| compound | case | method | remark | result |
|---|---|---|---|---|
| C on O's site in a stack of amorphous Al2O3 between Mo(110) electrodes | 7.9 Å from the electrode's outer plane at interface 1, in the amorphous Al2O3, at a site bonded to 3 Al, 8.9×10¹³ per cm² | LAK | one site in one model; includes another atom's leaving its site; includes a wider rearrangement of the stack; not checked against measurements | formation energy E_form at the metal electrode's Fermi level (chemical potentials from graphite and the O₂ molecule) 7.94 eV |
| oxygen vacancy in an O-excess (5.6 nm⁻²) stack of monoclinic HfO₂(010) between W(110) electrodes | 4.6 angstrom from the electrode's outer atomic plane at interface no. 2, inside monoclinic HfO₂, bonding partners 3 Hf, 9.4×10¹³ per square centimetre | LAK | one site in one model; not checked against measurements | E_form (E_F = electrode Fermi level, μ referenced to molecular O₂) 6.31 eV; energy cost of moving oxygen from this site to an interstitial site deep in the electrode (negative when favourable) 6.96 eV; energy to move O from this site to the nearer interface (negative if favorable) 2.47 eV |
| Mg on Zr's site in a stack of monoclinic ZrO₂(010) between TiN(001) electrodes with 5.5 more O per nm² | 3.2 angstrom from the electrode's outer atomic plane at interface no. 1, inside monoclinic ZrO₂, bonding partners 7 O, 9.2×10¹³ per square centimetre | DFT (PBEsol) | one site in one model; not checked against measurements | formation energy at the electrode's Fermi level (against hcp Mg and hcp Zr) 2.50 eV |
| interstitial O atom in a TiN(001)/amorphous SiO₂/TiN(001) structure with 1.7 O/nm² added | N = 8.6×10¹³ cm⁻², 2.0 Å from the electrode's outermost plane at interface 1 | DFT (r2SCAN) | one site in one model; not checked against measurements | E_form (E_F = electrode Fermi level, μ referenced to molecular O₂) -3.95 eV |